DFT results

1. Y2Ni17 (space group R-3m): r2SCAN mean Bader basin volume (Y) 13.9 Å³, mean Bader basin volume (Ni) 12.1 Å³
2. SrY5Mg6 (space group Immm, #71): r2SCAN mean Bader basin volume (Sr) 22.4 Å³, mean Bader basin volume (Y) 25.1 Å³, mean Bader basin volume (Mg) 33.4 Å³
3. CaEuAu2In4 (space group Amm2): r2SCAN mean Bader basin volume (Ca) 15.0 Å³, mean Bader basin volume (Eu) 21.0 Å³, mean Bader basin volume (Au) 28.2 Å³, mean Bader basin volume (In) 25.1 Å³
4. ScCuGe (space group P63mc): r2SCAN mean Bader basin volume (Sc) 11.0 Å³, mean Bader basin volume (Cu) 15.8 Å³, mean Bader basin volume (Ge) 22.0 Å³
5. Y4PdZn2Al (space group R-3m): r2SCAN mean Bader basin volume (Y) 17.0 Å³, mean Bader basin volume (Pd) 31.1 Å³, mean Bader basin volume (Zn) 25.7 Å³, mean Bader basin volume (Al) 29.6 Å³
6. Ba2ZnGeO (space group P2_1/m, #11): r2SCAN+rVV10 mean Bader basin volume (Ba) 28.1 Å³, mean Bader basin volume (Zn) 18.3 Å³, mean Bader basin volume (Ge) 37.8 Å³, mean Bader basin volume (O) 16.7 Å³
7. Au (space group R-3m, #166): r2SCAN mean Bader basin volume (Au) 17.5 Å³
8. AlRhF6 (space group R-3, #148): r2SCAN mean Bader basin volume (Al) 3.0 Å³, mean Bader basin volume (Rh) 11.7 Å³, mean Bader basin volume (F) 12.3 Å³
9. C5H3N3O5 (space group Pna2_1, #33): r2SCAN+rVV10 mean Bader basin volume (C) 8.3 Å³, mean Bader basin volume (H) 3.8 Å³, mean Bader basin volume (O) 15.7 Å³, mean Bader basin volume (N) 8.7 Å³
10. Fe3Al (space group P4/mmm, #123): r2SCAN mean Bader basin volume (Fe) 13.6 Å³, mean Bader basin volume (Al) 8.0 Å³
11. Ag2Sc2US6 (space group C2/m, #12): r2SCAN mean Bader basin volume (Ag) 21.2 Å³, mean Bader basin volume (Sc) 10.2 Å³, mean Bader basin volume (U) 18.9 Å³, mean Bader basin volume (S) 28.4 Å³
12. Ti8Bi2Te (space group C2/m, #12): r2SCAN mean Bader basin volume (Ti) 15.1 Å³, mean Bader basin volume (Bi) 29.1 Å³, mean Bader basin volume (Te) 27.4 Å³
13. La3AgAu (space group Cmcm, #63): r2SCAN mean Bader basin volume (La) 28.1 Å³, mean Bader basin volume (Ag) 30.1 Å³, mean Bader basin volume (Au) 33.8 Å³
14. Sr6CdHf(BO3)6 (space group R-3, #148): r2SCAN mean Bader basin volume (Sr) 16.5 Å³, mean Bader basin volume (Cd) 14.5 Å³, mean Bader basin volume (Hf) 9.6 Å³, mean Bader basin volume (B) 1.5 Å³, mean Bader basin volume (O) 15.0 Å³
15. Ir4CuAl5 (space group P4/mmm, #123): r2SCAN mean Bader basin volume (Ir) 23.2 Å³, mean Bader basin volume (Cu) 16.9 Å³, mean Bader basin volume (Al) 4.7 Å³
16. Nb6RuIr5 (space group C2/m, #12): r2SCAN mean Bader basin volume (Nb) 12.8 Å³, mean Bader basin volume (Ru) 17.1 Å³, mean Bader basin volume (Ir) 19.2 Å³
17. Gd2Ni7 (space group R-3m, #166): r2SCAN mean Bader basin volume (Gd) 16.1 Å³, mean Bader basin volume (Ni) 13.3 Å³
18. Zr2Te4O11Cl2 (space group P-1): r2SCAN+rVV10 mean Bader basin volume (Zr) 9.9 Å³, mean Bader basin volume (Te) 18.7 Å³, mean Bader basin volume (Cl) 29.8 Å³, mean Bader basin volume (O) 15.0 Å³
19. Rb2MnCrS4 (space group Fddd): r2SCAN+rVV10 mean Bader basin volume (Rb) 28.2 Å³, mean Bader basin volume (Mn) 13.4 Å³, mean Bader basin volume (Cr) 10.2 Å³, mean Bader basin volume (S) 34.1 Å³
20. KLi2Ga2Ge2 (space group R-3m, #166): r2SCAN mean Bader basin volume (K) 22.8 Å³, mean Bader basin volume (Li) 3.5 Å³, mean Bader basin volume (Ga) 23.5 Å³, mean Bader basin volume (Ge) 33.5 Å³
21. Cu2SiSe3 (space group Cc, #9): r2SCAN mean Bader basin volume (Cu) 15.0 Å³, mean Bader basin volume (Si) 10.1 Å³, mean Bader basin volume (Se) 28.0 Å³
22. VMn3Rh4 (space group Pmmm, #47): r2SCAN mean Bader basin volume (V) 9.3 Å³, mean Bader basin volume (Mn) 10.6 Å³, mean Bader basin volume (Rh) 17.7 Å³
23. Zr3AuS (space group Cmcm, #63): r2SCAN mean Bader basin volume (Zr) 16.6 Å³, mean Bader basin volume (Au) 29.9 Å³, mean Bader basin volume (S) 21.0 Å³
24. Nd2AlGe6 (space group C2/m): r2SCAN mean Bader basin volume (Nd) 20.6 Å³, mean Bader basin volume (Al) 8.8 Å³, mean Bader basin volume (Ge) 23.5 Å³
25. LaAu2Sn (space group P6_3/mmc, #194): r2SCAN mean Bader basin volume (La) 21.6 Å³, mean Bader basin volume (Au) 25.1 Å³, mean Bader basin volume (Sn) 24.9 Å³
26. Sc2TiPt9 (space group P4/mmm, #123): r2SCAN mean Bader basin volume (Sc) 9.1 Å³, mean Bader basin volume (Ti) 8.8 Å³, mean Bader basin volume (Pt) 17.7 Å³
27. Na3ErY2S6 (space group C2/m): r2SCAN mean Bader basin volume (Na) 9.3 Å³, mean Bader basin volume (Er) 14.7 Å³, mean Bader basin volume (Y) 14.3 Å³, mean Bader basin volume (S) 33.1 Å³
28. V8Al4CN3 (space group P-3m1, #164): r2SCAN mean Bader basin volume (V) 10.5 Å³, mean Bader basin volume (Al) 15.9 Å³, mean Bader basin volume (C) 10.1 Å³, mean Bader basin volume (N) 9.5 Å³
29. Y2AgAu3 (space group P4mm, #99): r2SCAN mean Bader basin volume (Y) 14.5 Å³, mean Bader basin volume (Ag) 21.7 Å³, mean Bader basin volume (Au) 25.1 Å³
30. Cu2CdI3Br (space group Cm, #8): r2SCAN+rVV10 mean Bader basin volume (Cu) 16.6 Å³, mean Bader basin volume (Cd) 22.2 Å³, mean Bader basin volume (I) 42.0 Å³, mean Bader basin volume (Br) 34.9 Å³
31. BaRu(AsO4)2 (space group P-3, #147): r2SCAN mean Bader basin volume (Ba) 24.9 Å³, mean Bader basin volume (Ru) 10.5 Å³, mean Bader basin volume (As) 7.9 Å³, mean Bader basin volume (O) 14.8 Å³
32. ordered Zr2.5Ti2.5Sn3 (space group Amm2, #38): r2SCAN mean Bader basin volume (Zr) 18.8 Å³, mean Bader basin volume (Ti) 13.0 Å³, mean Bader basin volume (Sn) 28.6 Å³